## α-cristobalite SiO2(101) with 4.9 single silanols per nm², S atom (in C8H19MoN2S; bonded to H and Mo; accepting an H bond from O) of the adsorbed product of the step O-Mo(NtBu)2(NMe2)* + H2S → O-Mo(NtBu)2(SH)* + HNMe2 (earlier: Mo(NtBu)2(NMe2)2 binds at O-H and loses NMe2 as HNMe2), coverage 0.61 per nm²
r2SCAN ΔSCF on r2SCAN+rVV10 geometries results
remark: not checked against measurements; the product may have lower forms
core-level S 2p3/2 binding-energy shift (relative to S bonded to 2 H in gaseous H2S): -2.06 eV
initial-state part of the S 2p3/2 shift (relative to S bonded to 2 H in gaseous H2S): 0.10 eV
final-state (screening) part of the S 2p3/2 shift (relative to S bonded to 2 H in gaseous H2S): -2.16 eV

## RhSi (Pnma), Zn on Si's site
PBEsol on r2SCAN geometries results
remark: not checked against measurements
solution energy (against bulk Zn and bulk Si): 1.54 eV

## 4H-SiC (P63mc), Be on Si's site next to Ti on Si's site, 4H polytype, charge -1, spin 1/2, on the hexagonal site of Si and the quasi-cubic site of Si, about C1 symmetry, nucleus: Ti with 4 C at 1.95 to 2.06 Å, part of the defect, 4.42 Å from the atom with the most spin
PBEsol on HSE06 geometries results
net spin on the atom (in its Voronoi cell): 0.021 electrons

## H-terminated Si(110) (apart from the reaction site), band of the bend of SiH bonded to three Si (4 modes per cell) at the reacting site after the step SiH2Cl2(g) → SiH2Cl* + Cl* (at two bonded surface atoms (bare Si and bare Si)), in-plane cell area of 1.3 nm²
PBEsol results
remark: not checked against measurements; the product may have lower forms
infrared intensity (per cell, field normal to the surface): 1.9 km/mol

## ZnTe (F-43m) with Li on 1.56% of the Zn sites (2.8×10²⁰ cm⁻³), periodic array of neutral dopants, at the undoped r2SCAN+rVV10 lattice, no spin-orbit coupling
TASK on r2SCAN geometries results
remark: the same calculation in HSE06 missed its lab check
rise of the absorption edge: 0.198 eV
optical effective mass of the holes: 0.525 m_e
unscreened plasma energy: 0.855 eV

## bare Ge(111), with adatoms and rest atoms (2×2), etch step SF4(g) → F (on 1 Ge) + SF3 (on 1 Ge) (SF4 breaking its S-F bond), simulation cell of 1.66 nm²
HSE06-D3(BJ)//r2SCAN+rVV10 results
remark: its k-points omit Γ, so the gap may be too wide
calculated gap of the thin slab with its surface states (before the step): 0.86 eV
highest occupied level of the slab (before the step, relative to vacuum): -4.87 eV
lowest unoccupied level of the slab (before the step, relative to vacuum): -4.01 eV
calculated gap of the thin slab with its surface states (at the transition state): 0.87 eV
calculated gap of the thin slab with its surface states (with the products adsorbed): 0.82 eV

## PF₃ adsorbed on the NiSi (010) facet terminated by nickel and silicon (b axis shortest, c axis longest)
r2SCAN+rVV10//rev-vdW-DF2 results
remark: the same calculation in rev-vdW-DF2 missed its lab check on binding energies
harmonic free energy of adsorption at 10 Pa (200 °C): -0.07 eV
harmonic free energy of adsorption at 10 Pa (300 °C): 0.18 eV
harmonic free energy of adsorption at 10 Pa (400 °C): 0.42 eV

## V_Si near the Si₂N₂O/Si(001) interface, site bonded to 2 N + 2 Si, 0.9 Å into Si from interface 1
HSE06 results
remark: one site in one model; the carrier is trapped on other atoms nearby; its rebonding leaves an atom further out short of a bond
net spin moment (charge state 0): 0.00 μB
shortest distance across the vacancy, N-Si (charge state 0): 1.77 Å

## amorphous In-Ga-Zn oxide (In:Ga:Zn = 1:1:2), Ga atom (bonded to 4 O; 3.55 Å from the defect) at an O vacancy (charge 0; the missing O was bonded to 1 Ga and 2 Zn; nearest metals Zn at 1.6 Å, Ga at 1.6 Å, Zn at 2.1 Å, Zn at 3.3 Å and Ga at 3.3 Å)
LAK on r2SCAN geometries results
remark: such values missed their lab check; a learned potential made the glass; includes a lasting rearrangement of the glass
quadrupole coupling C_Q of ⁷¹Ga: -19.8 MHz

## monoclinic zirconia (P2₁/c), Zn(Zr) center, total magnetic moment 0 μB for q = 0 and 1 μB for q = -1
HSE06 results
remark: one charge is never the lowest (negative U); one vibration describes it poorly; from an extrapolated curve; such values missed their lab check
Huang Rhys factor (charge 0, from the geometry of charge -1): 39
Huang Rhys factor (charge -1, from the geometry of charge 0): 140

## a-HfO₂ with F coverage of 6.7 nm⁻², O atom (bonded to H and C, and to Hf of the surface; donating an H bond to F) of intact adsorbed MeOH, areal coverage of 0.84 per square nanometer
r2SCAN ΔSCF on r2SCAN+rVV10 geometries results
remark: not checked against measurements; one small patch, and a learned potential made the glass; the surface is metastable, as it has a lower form; a bond of the surface opens
core-level O 1s binding-energy shift (relative to O bonded to H and C in gaseous MeOH): 0.44 eV
initial-state part of the O 1s shift (relative to O bonded to H and C in gaseous MeOH): 2.24 eV
final-state (screening) part of the O 1s shift (relative to O bonded to H and C in gaseous MeOH): -1.80 eV

## amorphous indium gallium oxide with an atomic In:Ga ratio of 1:2, Ga atom (bonded to 4 O; 3.52 Å from the defect) at an O vacancy (charge 0; the missing O was bonded to 1 In and 2 Ga; nearest metals Ga at 1.2 Å, In at 2.2 Å, Ga at 2.6 Å, Ga at 2.8 Å and Ga at 3.5 Å)
HSE06 on r2SCAN geometries results
remark: such values missed their lab check; a learned potential made the glass
quadrupole coupling C_Q of ⁷¹Ga: 28.3 MHz

## reaction Hf(N(CH3)2)4(NH)* + H* → Hf(N(CH3)2)3(NH)* + HN(CH3)2* on Hf/N-terminated HfN(100)
rev-vdW-DF2 results
remark: a much lower path may exist
Hf-N distance in the transition state (breaking bond): 3.35 Å
N-H distance in the transition state (forming bond): 1.42 Å
magnitude of the transition state's imaginary frequency (rigid slab): 892 cm-1
net Bader charge on the adsorbate in the transition state: -1.10 e
zero-point correction to the forward barrier: 0.01 eV

## wurtzite AlN (P63mc), Zr on Al's site next to interstitial N, charge -2
r²SCAN results
remark: such values missed their lab check, which had only other elements
initial-state Al 2p binding-energy shift from the perfect crystal (mean over 2 atoms 2.2 Å from the defect's centre): -1.04 eV
initial-state Al 2p binding-energy shift from the perfect crystal (mean over 2 atoms 2.3 Å from the defect's centre): -1.03 eV
initial-state Al 2p binding-energy shift from the perfect crystal (one atom 3.0 Å from the defect's centre): -1.14 eV
initial-state Al 2p binding-energy shift from the perfect crystal (one atom 3.3 Å from the defect's centre): -0.89 eV
initial-state Al 2p binding-energy shift from the perfect crystal (one atom 3.5 Å from the defect's centre): -1.43 eV
initial-state Al 2p binding-energy shift from the perfect crystal (one atom 4.7 Å from the defect's centre): -1.67 eV

## Mo3Al (Pm-3n), randomly placed interstitial O atoms, 3.1 per 100 lattice sites
PBEsol results
density of states at the Fermi level: 0.48 states/(eV atom)

## reconstructed β-Si₃N₄(0001) without any termination, one impact of a neutral 25 eV Ar atom, impacting along the normal, with in-plane distances of 0.67 Å from N (0.5 Å below the surface top) and 1.64 Å from Si (0.9 Å below the surface top), at 0 K
r2SCAN molecular dynamics results
remark: not checked against measurements; one trajectory, not a mean
number of the slab's bonds left broken: 0.00